First-principles data

* Langmuir–Hinshelwood step N(CH3)2* + HCOOH* → HN(CH3)2* + HCOO* on Mo(111): rev-vdW-DF2 TS O···H distance (bond cleavage) 1.08 Å, d_TS(N-H), forming bond 1.60 Å, magnitude of the TS imaginary frequency with the slab atoms held fixed 278 1/cm, q_Bader(ads) at the TS -1.35 e, ZPE correction to the forward barrier -0.03 eV
* ferroelectric orthorhombic hafnium oxide, Al atom occupying a Hf lattice site (AlHf), charge 0, spin 1/2, about C1 symmetry, nucleus: O with 3 Hf at 2.01 to 2.22 Å, 2.67 Å from the atom with the most spin: PBEsol on HSE06 geometries (remark: a lower, rearranged state exists; the electron may be partly the host's own) isotropic part of the ¹⁷O hyperfine tensor -7.40 MHz, anisotropic part b of the ¹⁷O hyperfine interaction (A∥ = a_iso + 2b) -13.8 MHz, ¹⁷O quadrupole coupling constant 1.69 MHz, ∫(ρ↑ − ρ↓) dV over the atom's Voronoi cell 0.087 electrons
* wurtzite gallium nitride, N on the Ga site (NGa), charge 0, C3v symmetry, local vibrational mode: the 3rd highest of 4 found about its light atoms, 2-fold degenerate, in a phonon gap: r2SCAN meta-GGA (remark: its lab check passed, but had no case like this; the structure may be metastable in r2SCAN; further local modes may be missing; may depend on the cell's size and k-points) mode frequency (harmonic) 444 1/cm, wavenumber ν̃ in the harmonic approximation from the smaller displacement set of the XC functional comparison 450 1/cm, harmonic vibrational frequency with the defect's ¹⁴N replaced by ¹⁵N 439 1/cm
* amorphous InGaZnO4 (a-InGaZnO4), O atom (bonded to 3 In, 1 Ga and 1 Zn; 3.94 Å from the defect) at an O vacancy (charge +2; the missing O was bonded to 1 In, 1 Ga and 2 Zn; nearest metals Zn at 1.9 Å, Ga at 2.1 Å, Zn at 2.5 Å, In at 3.0 Å and Ga at 3.1 Å): r2SCAN meta-GGA (remark: not checked against measurements; a learned potential made the glass; without the cell's charged background, about 0.2 eV higher per unit of positive charge; with the core hole its sign may differ) initial-state O 1s core-level shift (CLS) from the mean O binding energy in the defect-free film -0.09 eV, O 1s binding energy shift without final-state effects, relative to the same atom in the absence of the defect -0.19 eV
* Al-doped antipolar orthorhombic Pbca HfO2 with 6.25% Al on the cation sites and 1.56% charge-compensating O vacancies on the O sites, stress-free, one quasi-random Hf30Al2O63 cell: r2SCAN+rVV10 (remark: not checked against measurements) energy above the polar orthorhombic phase (Pca2_1) -3.5 meV per formula unit
* trisilylamine adsorbed on α-quartz SiO2(0001) with 9.7 geminal silanols per nm², coverage 0.70 per nm², intact: ωB97M-V//r2SCAN+rVV10 (remark: the same calculation in r2SCAN+rVV10 missed its lab check) E_ads (negative for stable adsorption) -0.54 eV
* vacant O site near the boundary between non-crystalline Al2O3 and non-crystalline InGa3Zn2O8, 0.4 Å into the amorphous Al2O3 from interface 2, total charge +2, reaction: H in the O vacancy + H on a nearby anion → the vacancy + H2: HSE06 hybrid DFT (remark: one path at one site in one model; the H2 is bound to the site; an end point may not be fully relaxed; more than one step, with one saddle converged; the path dips below its start; the reactants have a lower arrangement; not checked against measurements) activation energy of the forward reaction 0.58 eV
* interstitial O2 molecule in a-InGaZnO of composition In:Ga:Zn = 3:1:1, at a site beside a void where it rests at charge 0 as a triplet O2 molecule, with O bonded to no metal, and O bonded to no metal: HSE06 hybrid DFT (remark: a learned potential made the glass; not checked against measurements, and a related check on crystals missed; one site in one model) (2-/0) CTL below the CBM 0.16 eV, (-/0) CTL below the CBM 0.43 eV, (2-/-) CTL below the CBM -0.11 eV
* Al-terminated RuAl(100) slab with Ru substituted at one Al site 5.8 Å below the surface: RPBE on rescaled rev-vdW-DF2 geometries (remark: the same calculation in rev-vdW-DF2 missed its lab check on pure metals; magnetic, but relaxed without spin) E_sub (Ru replacing Al, solid Ru and Al as references) 2.20 eV
* gas-phase dissociative ionization e⁻ + HfCpF3 → HfCpF2 + F⁺ + 2 e⁻: PBE0-D3(BJ)//ωB97X-D3(BJ) (remark: not checked against measurements) thermodynamic energy threshold E_thr at 0 K 24.00 eV
* 4H-silicon carbide, Mg atom occupying a Si lattice site (MgSi), 4H polytype, quasi-cubic (k) Si site, charge -2, no free-carrier scattering, 1e20 defects/cm³, averaged over directions: r2SCAN + T-matrix and Boltzmann transport (remark: this method missed its lab check on dopants that give free carriers; the defect's scattering is probably a little low) 300 K lattice thermal conductivity with phonon MFPs boundary-limited to 20 nm 26.9 W/(m·K), 300 K lattice thermal conductivity with phonon MFPs boundary-limited to 100 nm 64.5 W/(m·K), 300 K lattice thermal conductivity with phonon MFPs boundary-limited to 1000 nm 145 W/(m·K)
* reaction Ti(N(CH3)2)2(NH3)* → Ti(HN(CH3)2)(N(CH3)2)(NH2)* on N/Ti-terminated TiN(100): rev-vdW-DF2 (remark: this method missed its lab check) E_a from the adsorbed reactant 0.94 eV